## bilayer of α-In2Se3-type Ga2S3 (fourfold side down) in AbBcA AbBcA stacking, sites lettered from the bottom, anions in capitals
optB86b-vdW results
remark: not checked against measurements; sensitive to the choice of valence shells
energy relative to AbBcA BcCaB stacking: 74.02 meV per unit cell
vertical distance between the nearest atomic planes of adjacent layers: 3.737 Å